DFT results

## MnNi6Zn (P-6m2)
HSE12s results
density of states within about 0.4 eV of the Fermi level: 0.265 states/eV per atom
spin polarisation near the Fermi level: -13.58 %
largest spin moment on one atom: 4.222 μB

## Zr2Fe3Ge (P6_3/mmc)
PBEsol results
density of states within about 0.4 eV of the Fermi level: 0.676 states/eV per atom
spin polarisation near the Fermi level: -10.83 %
largest spin moment on one atom: 1.613 μB

## Co3NiAl4 (P4/mmm)
OFR2 results
density of states within about 0.4 eV of the Fermi level: 0.427 states/eV per atom
spin polarisation near the Fermi level: 25.82 %
largest spin moment on one atom: 0.455 μB

## Fe2IrCo5 (I4/mmm)
PBEsol results
density of states within about 0.4 eV of the Fermi level: 1.024 states/eV per atom
spin polarisation near the Fermi level: -55.57 %
largest spin moment on one atom: 2.739 μB